Computed values

[HSE06] clinopyroxene MnGeO3: calculated direct gap E_g^dir = 2.85 eV
[r2SCAN+U] Mn1 O8 V3 in #8: incompressibility = 145 GPa
[r2SCAN] Am2 Ba1 K2 O7 in #139: basal-plane hole effective mass = 5.7 m_e, hole effective mass along c = 31 m_e
[r2SCAN] Ag2 Ca2 Ir1 O6 in #12: avg. spin mag. moment per Ir (own + induced) = 3 μ_B
[r2SCAN] Al3 Ni2 Pt1 in #123: width of the hyperbolic region = 0.00 eV, average interband ε₂ between 800 and 2500 nm = 14
[r2SCAN] Ag1 Pt1 Sc4 in #216: volume per atom = 21.0 Å³ per atom
[r2SCAN+rVV10] Eu2 I3 Sb1 Sr1 in #123: strontium 4d density of states at the Fermi energy per eV per strontium atom = 0.003, europium 5d density of states at the Fermi energy per eV per europium atom = 0.005, europium 4f density of states at the Fermi energy per eV per europium atom = 0.034, antimony 5s density of states at the Fermi energy per eV per antimony atom = 0.00, antimony 5p density of states at the Fermi energy per eV per antimony atom = 0.008, iodine 5p density of states at the Fermi energy per eV per iodine atom = 0.001
[r2SCAN] Ag1 Dy1 S4 Zr1 in #74: m*_DOS (electrons) = 0.43 m_e, conduction-band effective DOS at room temperature = 7e+18 cm⁻³, energy distance from the lowest conduction band to the next = 0.24 eV, m_h* = 0.57 m_e, hole DOS mass m_dh = 0.74 m_e, effective density of states in the valence band at room temperature = 1.6e+19 cm⁻³
[r2SCAN] Co1 Cu1 Pd3 in #12: formation enthalpy = -0.03 eV per atom
[r2SCAN] C1 Sc2 in #194: average interband ε₂ between 800 and 2500 nm = 11
[r2SCAN] Ba2 Mg3 Zn6 in #65: Drude plasma energy ħΩ_p = 4.21 eV, root-mean-square Fermi velocity = 5.52 ×10⁵ m/s, electrical resistivity times electron MFP = 16.9 ×10⁻¹⁶ Ω m², smallest intraband plasma frequency = 3.70 eV, maximum plasma frequency = 4.76 eV, ρλ product along the best axis = 12.1 ×10⁻¹⁶ Ω m²
[r2SCAN] La1 Mn1 Se3 in #62: net magnetic moment μ = 0.80 Bohr magnetons per atom